First-principles data

## TbCrO3 in Pnma, interstitial H
r2SCAN+U results
remark: 4f moments left out
binding energy of one added H atom: -2.41 eV
volume that one added H atom takes up: 9.2 Å³
change of the cell's net moment with one H atom added: 1 μB

## KNaCdTe2 in Pnma, interstitial H
r2SCAN+rVV10 results
binding energy of one added H atom: -1.80 eV
volume that one added H atom takes up: 2.8 Å³
change of the cell's net moment with one H atom added: 1 μB

## ZrTiN2 in P63/mmc, no. 194, H_i center
DFT-r2SCAN results
binding energy of one added H atom: -0.98 eV
volume that one added H atom takes up: 2.2 Å³
change of the cell's net moment with one H atom added: 0.00 μB

## NiP2 in Pnnm, no. 58, H_i center
OFR2 results
remark: in a cell of 12 atoms
binding energy of one added H atom: -0.98 eV
volume that one added H atom takes up: 6.0 Å³

## Ni8GaAl in R-3m, no. 166, H_i center
DFT-r2SCAN results
binding energy of one added H atom: 0.27 eV
volume that one added H atom takes up: 1.9 Å³
change of the cell's net moment with one H atom added: -0.80 μB
net moment lost on adding one H atom: 0.80 μB

## ZrPdZn in P63/mmc, no. 194, H_i center
DFT-r2SCAN results
binding energy of one added H atom: -0.14 eV
volume that one added H atom takes up: 2.2 Å³
change of the cell's net moment with one H atom added: 0.00 μB

## V5Ni6Sn6 in Cm, no. 8, H_i center
DFT-r2SCAN results
binding energy of one added H atom: -0.47 eV
volume that one added H atom takes up: 3.9 Å³
change of the cell's net moment with one H atom added: 0.99 μB

## Ir24Zn13Si11 in P-3m1, no. 164, H_i center
DFT-r2SCAN results
binding energy of one added H atom: -1.06 eV
volume that one added H atom takes up: 6.6 Å³
change of the cell's net moment with one H atom added: 0.00 μB

## GaAs in P42/mnm, no. 136, H_i center
DFT-r2SCAN results
binding energy of one added H atom: -1.58 eV
volume that one added H atom takes up: 1.8 Å³
change of the cell's net moment with one H atom added: 0.00 μB

## Pt3In4Sn in R-3m, no. 166, H_i center
r2SCAN+rVV10 results
remark: in a cell of 24 atoms
binding energy of one added H atom: -0.59 eV
volume that one added H atom takes up: 4.9 Å³

## LiSc3Pd2 in Fd-3m, no. 227, H_i center
DFT-r2SCAN results
binding energy of one added H atom: 0.78 eV
volume that one added H atom takes up: -0.6 Å³
change of the cell's net moment with one H atom added: 0.00 μB

## B2 PdIn, H_i center
DFT-r2SCAN results
binding energy of one added H atom: -0.92 eV
volume that one added H atom takes up: 5.2 Å³
change of the cell's net moment with one H atom added: 0.00 μB

## ScTi4N4 in I4/m, no. 87, H_i center
DFT-r2SCAN results
remark: in a cell of 18 atoms
binding energy of one added H atom: 0.45 eV
volume that one added H atom takes up: -0.1 Å³

## Ni3Rh in Pm-3m, no. 221, H_i center
DFT-r2SCAN results
binding energy of one added H atom: -0.12 eV
volume that one added H atom takes up: 2.5 Å³
change of the cell's net moment with one H atom added: -0.14 μB
net moment lost on adding one H atom: 0.14 μB

## Sc4Mg11Si in P21/m, no. 11, H_i center
DFT-r2SCAN results
binding energy of one added H atom: 1.09 eV
volume that one added H atom takes up: 1.6 Å³
change of the cell's net moment with one H atom added: 1.08 μB

## NiCu7 in Fm-3m, interstitial H
DFT-r2SCAN results
binding energy of one added H atom: -0.17 eV
volume that one added H atom takes up: 2.5 Å³
change of the cell's net moment with one H atom added: 0.00 μB

## LuScPd in I4122, no. 98, H_i center
DFT-r2SCAN results
binding energy of one added H atom: 0.83 eV
volume that one added H atom takes up: 0.2 Å³
change of the cell's net moment with one H atom added: 0.00 μB

## hexagonal ReB2 in P63/mmc, interstitial H
DFT-r2SCAN results
binding energy of one added H atom: -1.04 eV
volume that one added H atom takes up: 2.6 Å³
change of the cell's net moment with one H atom added: 0.00 μB

## Na9CaZr24N36 in Pm, no. 6, H_i center
DFT-r2SCAN results
binding energy of one added H atom: 2.02 eV
volume that one added H atom takes up: -1.5 Å³
change of the cell's net moment with one H atom added: 0.00 μB

## Cu11Mg2BeInSn5Te20 in P1, no. 1, H_i center
r2SCAN+rVV10 results
binding energy of one added H atom: -1.13 eV
volume that one added H atom takes up: 18.0 Å³
change of the cell's net moment with one H atom added: 0.00 μB

## Lu6ThZr20C26 in Fm-3m, interstitial H
DFT-r2SCAN results
binding energy of one added H atom: 1.47 eV
volume that one added H atom takes up: -0.2 Å³
change of the cell's net moment with one H atom added: 0.00 μB

## Hf2GeSi3 in Amm2, no. 38, H_i center
DFT-r2SCAN results
binding energy of one added H atom: -1.05 eV
volume that one added H atom takes up: 3.8 Å³
change of the cell's net moment with one H atom added: 0.00 μB

## M'-YTaO4 in P2/c, no. 13, H_i center
DFT-r2SCAN results
binding energy of one added H atom: -2.25 eV
volume that one added H atom takes up: 5.8 Å³
change of the cell's net moment with one H atom added: 1 μB

## Hf26N35 in C2/m, no. 12, H_i center
DFT-r2SCAN results
binding energy of one added H atom: -0.20 eV
volume that one added H atom takes up: -0.6 Å³
change of the cell's net moment with one H atom added: 0.00 μB